With HSE06, we obtain for an extra hydrogen atom in an interstitial position near the Al2O3/SiC(0001) boundary (4H polytype) (5.2 Å into the 4H-SiC from interface 1, the Si face, (0001), of 4H-SiC against Al2O3, bonded to 1 C + 1 Si at charge +1, bonded to 4 Si at charge -1) (remark: one site in one model; this method missed its lab check) an effective electron correlation energy, U_eff, of the defect in charge state 0 of -1.36 eV. With HSE06, we obtain for nitrogen incorporated in place of oxygen in an amorphous Ga-Zn-O network (Ga-to-Zn ratio of 1 to 5) (at an O site originally bonded to Ga at 1.84 Å, Zn at 1.96 Å, Zn at 2.06 Å, Zn at 2.15 Å) (remark: a learned potential made the glass; not checked against measurements, and a related check on crystals missed; a single hole may be bound too weakly; one site in one model) a correlation energy U including structural relaxation of -0.01 eV. Calculations on nitrogen incorporated in place of oxygen in an amorphous In-Ga-O network (In-to-Ga ratio of 2 to 1) (at an O site originally bonded to Ga at 1.92 Å, Ga at 1.94 Å, In at 2.06 Å) with HISS (remark: a learned potential made the glass; not checked against measurements, and a related check on crystals missed; a single hole may be bound too weakly; one site in one model) yield a correlation energy U including structural relaxation of -0.20 eV. Calculations on substitutional N at the O site in amorphous InGaZnO4 (at an O site originally bonded to Zn at 1.91 Å, In at 2.16 Å, In at 2.16 Å, In at 2.29 Å) with HSE06 (relaxed in HSE06) (remark: a learned potential made the glass; not checked against measurements, and a related check on crystals missed; one site in one model) yield a correlation energy U including structural relaxation of 0.33 eV. With HSE06 (relaxed in HSE06), we obtain for an interstitial O2 molecule in 1:2:1 amorphous In-Ga-Zn oxide (ratio In:Ga:Zn) (at a site beside a void where it rests at charge 0 as a triplet O2 molecule, with O bonded to no metal, and O bonded to Zn at 2.32 Å) (remark: a learned potential made the glass; not checked against measurements, and a related check on crystals missed; one site in one model) a correlation energy U including structural relaxation of 0.44 eV. With r2SCAN, we obtain for interstitial oxygen in amorphous indium gallium zinc oxide (In:Ga:Zn = 1:1:2) (at a site where it rests at charge 0 as a peroxide ion, with O bonded to Zn at 1.98 Å, In at 2.30 Å, In at 2.33 Å, and O bonded to Zn at 2.05 Å, Zn at 2.30 Å) (remark: a learned potential made the glass; not checked against measurements, and a related check on crystals missed; a single hole may be bound too weakly; one site in one model; the holes would rather be in the valence band) a correlation energy U including structural relaxation of 0.59 eV. With HISS, we obtain for N_O in amorphous In-Ga-Zn-O (In:Ga:Zn = 5:1:6) (at an O site originally bonded to In at 1.99 Å, In at 2.19 Å, In at 2.20 Å, In at 2.24 Å) (remark: a learned potential made the glass; not checked against measurements, and a related check on crystals missed; a single hole may be bound too weakly; one site in one model) a correlation energy U including structural relaxation of -0.89 eV. Calculations on an extra carbon atom in an interstitial position near the SiO2/SiC(11-20) boundary (4H polytype) (4.7 Å into the amorphous SiO2 from interface 1, bonded to 2 O + 1 Si at charge +2, bonded to 1 O + 2 Si at charge -2) with HSE06 (remark: one site in one model; includes a wider rearrangement of the stack; the defect moves or rebonds away from this site; not converged with the cell's size; this method missed its lab check) yield an effective electron correlation energy, U_eff, of the defect in charge state +1 of -1.73 eV and an effective electron correlation energy, U_eff, of the defect in charge state 0 of 1.93 eV. Calculations on an O vacancy near the interface of Al2O3 on Al0.25Ga0.75N(0001) (1.1 Å into the amorphous Al2O3 from interface 2, the N face, (000-1), of Al0.25Ga0.75N against Al2O3, at a site bonded to 3 Al) with HISS (remark: one site in one model; a nearby site is lower; a lower state of another sort isn't counted; the defect moves or rebonds away from this site; a lower structure may be missing; the same calculation in HSE06 missed its lab check) yield an effective electron correlation energy, U_eff, of the defect in charge state +1 of -0.36 eV. With DD-PBE0, we obtain for O at an interstitial site in amorphous In-Zn oxide (In:Zn = 5:1 at. ratio) (at a site where it rests at charge 0 as a peroxide ion, with O bonded to In at 2.13 Å, In at 2.21 Å, and O bonded to In at 2.14 Å, In at 2.33 Å, In at 2.63 Å) (remark: a learned potential made the glass; not checked against measurements, and a related check on crystals missed; a single hole may be bound too weakly; one site in one model) a correlation energy U including structural relaxation of -1.00 eV. Calculations on a single O2 molecule in an interstitial position in amorphous 1:2 In-Ga oxide (at a site beside a void where it rests at charge 0 as a triplet O2 molecule, with O bonded to no metal, and O bonded to no metal) with HISS (remark: a learned potential made the glass; not checked against measurements, and a related check on crystals missed; one site in one model; includes a lasting rearrangement of the glass) yield a correlation energy U including structural relaxation of 0.23 eV. With HISS, we obtain for a Si vacancy near the interface of SiO2 on Si(001) (model 3) (2.0 Å into the Si from interface 2, at a site bonded to 4 Si) (remark: one site in one model; the defect moves or rebonds away from this site; includes a wider rearrangement of the stack; not converged with the cell's size; the same calculation in HSE06 missed its lab check) an effective electron correlation energy, U_eff, of the defect in charge state 0 of 3.19 eV and an effective electron correlation energy, U_eff, of the defect in charge state -1 of 0.05 eV. Calculations on N on O's site in amorphous In-Zn oxide (In:Zn = 1:1) (at an O site originally bonded to Zn at 1.93 Å, Zn at 1.95 Å, In at 2.05 Å, Zn at 2.18 Å) with HSE06 (relaxed in HSE06) (remark: a learned potential made the glass; not checked against measurements, and a related check on crystals missed; one site in one model) yield a correlation energy U including structural relaxation of -0.14 eV. Calculations on interstitial O near the interface of amorphous HfO2 on amorphous In3GaZn2O8 (0.4 Å into the amorphous In3GaZn2O8 from interface 1, bonded to 1 Hf + 1 O + 2 Zn at charge 0, bonded to 2 In + 2 Zn at charge -2) with HISS (remark: one site in one model; not converged with the cell's size; the same calculation in HSE06 missed its lab check) yield an effective electron correlation energy, U_eff, of the defect in charge state -1 of -1.05 eV. Calculations on STHs (O-O peroxide defect, q = +2) in a-In-Ga-O (In/Ga = 1/1) (on atoms within a few Å of an O site at the top of the valence band, originally bonded to In at 2.04 Å, In at 2.10 Å, In at 2.11 Å) with DD-PBE0 (remark: a learned potential made the glass; not checked against measurements, and a related check on crystals missed; a single hole may be bound too weakly; one site in one model) yield a correlation energy U including structural relaxation of -0.19 eV. Calculations on interstitial H near the Si3N4/Si(001) interface (1.0 Å into the Si from interface 1, bonded to 1 N at charge +1, bonded to 1 Si at charge -1) with r2SCAN (remark: one site in one model; the same calculation in HSE06 missed its lab check) yield an effective electron correlation energy, U_eff, of the defect in charge state 0 of -0.52 eV. Calculations on a Ga vacancy near the interface of Al2O3 on GaN(0001) (6.1 Å into the GaN from interface 1, the Ga face, (0001), of GaN against Al2O3, at a site bonded to 4 N) with r2SCAN (remark: one site in one model; the defect moves or rebonds away from this site; the same calculation in HSE06 missed its lab check) yield an effective electron correlation energy, U_eff, of the defect in charge state +3 of 0.82 eV. Calculations on interstitial-type O defect near the boundary of non-crystalline Al2O3 on non-crystalline InGa3Zn2O8 (0.9 Å into the amorphous InGa3Zn2O8 from interface 2, bonded to 1 Al + 1 In + 1 O at charge +2, bonded to 1 Ga + 1 In + 1 Zn at charge -2) with TASK (remark: one site in one model; includes a wider rearrangement of the stack; the defect moves or rebonds away from this site; not converged with the cell's size; its depth differs with its charge; the same calculation in HSE06 missed its lab check) yield an effective electron correlation energy, U_eff, of the defect in charge state 0 of 0.69 eV and an effective electron correlation energy, U_eff, of the defect in charge state -1 of 0.02 eV. Calculations on N on O's site in amorphous In-Ga-Zn oxide (In:Ga:Zn = 2:2:1) (at an O site originally bonded to Ga at 1.86 Å, In at 2.09 Å, In at 2.23 Å) with HSE06 (relaxed in HSE06) (remark: a learned potential made the glass; not checked against measurements, and a related check on crystals missed; one site in one model; includes a lasting rearrangement of the glass) yield a correlation energy U including structural relaxation of 0.32 eV. Calculations on interstitial-type O defect near the boundary of non-crystalline HfO2 on non-crystalline InGaZnO4 (0.5 Å into the amorphous HfO2 from interface 1, bonded to 1 O + 1 Zn at charge +2, bonded to 1 Hf + 1 In + 1 Zn at charge -2) with TASK (remark: one site in one model; its depth differs with its charge; the same calculation in HSE06 missed its lab check) yield an effective electron correlation energy, U_eff, of the defect in charge state 0 of 1.58 eV. With HSE06, we obtain for interstitial F near the interface of amorphous HfO2 on amorphous InGa3Zn2O8 (0.1 Å into the amorphous HfO2 from interface 1, bonded to 1 Hf + 1 Zn at charge +1, bonded to 2 Hf + 1 Zn at charge -1) (remark: one site in one model; this method missed its lab check) an effective electron correlation energy, U_eff, of the defect in charge state 0 of 0.02 eV. Calculations on N_O in amorphous In-Ga-Zn-O (In:Ga:Zn = 2:1:3) (at an O site originally bonded to Ga at 1.89 Å, In at 2.09 Å, In at 2.19 Å) with HSE06 (relaxed in HSE06) (remark: a learned potential made the glass; not checked against measurements, and a related check on crystals missed; one site in one model; may include the glass's own relaxation) yield a correlation energy U including structural relaxation of -0.02 eV. Calculations on V_S near the interface of amorphous HfO2 deposited on monolayer MoS2 (1.5 Å into the monolayer MoS2 from interface 2, at a site bonded to 3 Mo) with r2SCAN+rVV10 (remark: one site in one model; a nearby site is lower; a lower state of another sort isn't counted; a broken-symmetry spin state; the same calculation in HSE06 missed its lab check) yield an effective electron correlation energy, U_eff, of the defect in charge state -2 of 0.71 eV. With r2SCAN, we obtain for the hydrogen interstitial (H_i) in the vicinity of the interface between HfO2/SiO2 and Si0.75Ge0.25(001) coherently strained to silicon (0.7 Å into the amorphous SiO2 from interface 4, the lower (001) face of Si0.75Ge0.25 against SiO2, bonded to 1 O at charge +1, bonded to 1 Si at charge -1) (remark: one site in one model; the defect moves or rebonds away from this site; not converged with the cell's size; its depth differs with its charge; the same calculation in HSE06 missed its lab check) an effective electron correlation energy, U_eff, of the defect in charge state 0 of -1.78 eV. Calculations on interstitial O in amorphous In-Ga oxide (In:Ga = 3:1) (at a site where it rests at charge 0 as a peroxide ion, with O bonded to In at 2.12 Å, In at 2.24 Å, and O bonded to In at 2.20 Å, In at 2.28 Å) with HISS (remark: a learned potential made the glass; not checked against measurements, and a related check on crystals missed; a single hole may be bound too weakly; one site in one model) yield a correlation energy U including structural relaxation of -1.00 eV. With HSE06, we obtain for near-interface oxygen vacancy in a-Al2O3/a-InGaZnO4 (0.4 Å into the amorphous Al2O3 from interface 2, at a site bonded to 2 Al + 2 In) (remark: one site in one model; includes a wider rearrangement of the stack; not converged with the cell's size; an unsure charge correction; a lower structure may be missing; this method missed its lab check) an effective electron correlation energy, U_eff, of the defect in charge state +1 of -1.58 eV. With HSE06, we obtain for interstitial-type H defect near the boundary of non-crystalline Al2O3 on non-crystalline In3GaZn2O8 (3.2 Å into the amorphous Al2O3 from interface 1, bonded to 1 O at charge +1, bonded to 2 Al + 1 Zn at charge -1) (remark: one site in one model; its depth differs with its charge; this method missed its lab check) an effective electron correlation energy, U_eff, of the defect in charge state 0 of -3.26 eV. With r2SCAN, we obtain for interstitial-type H defect near the boundary of non-crystalline ZrO2 on non-crystalline SiO2 (1.3 Å into the amorphous SiO2 from interface 1, bonded to 1 O at charge +1, bonded to 1 Si at charge -1) (remark: one site in one model; the H stays a proton, with its electrons on the stack's own atoms; its depth differs with its charge; the same calculation in HSE06 missed its lab check) an effective electron correlation energy, U_eff, of the defect in charge state 0 of -2.99 eV. Calculations on interstitial O in amorphous In-Ga-Zn oxide (In:Ga:Zn = 3:1:2) (at a site where it rests at charge 0 as a peroxide ion, with O bonded to Ga at 1.89 Å, In at 2.25 Å, and O bonded to In at 2.29 Å, In at 2.31 Å) with HISS (remark: a learned potential made the glass; not checked against measurements, and a related check on crystals missed; a single hole may be bound too weakly; one site in one model; a lower form of another sort isn't counted) yield a correlation energy U including structural relaxation of -2.04 eV. With HISS, we obtain for near-interface oxygen vacancy in a-Al2O3/a-SiO2 (0.5 Å into the amorphous SiO2 from interface 1, at a site bonded to 1 Al + 1 Si) (remark: one site in one model; the same calculation in HSE06 missed its lab check) an effective electron correlation energy, U_eff, of the defect in charge state +1 of -1.26 eV. With TASK, we obtain for interstitial H near the interface of Si4O5N2 on Si(001) (2.4 Å into the Si from interface 1, bonded to 2 Si at charge +1, bonded to 1 Si at charge -1) (remark: one site in one model; its depth differs with its charge; the same calculation in HSE06 missed its lab check) an effective electron correlation energy, U_eff, of the defect in charge state 0 of -0.39 eV. With HISS, we obtain for the H interstitial at the interface of coherently strained Si0.5Ge0.5 on Si(001) (8.1 Å into the Si0.5Ge0.5 from interface 1, bonded to 1 Ge + 1 Si at charge +1, bonded to 1 Si at charge -1) (remark: one site in one model; the same calculation in HSE06 missed its lab check) an effective electron correlation energy, U_eff, of the defect in charge state 0 of -0.75 eV.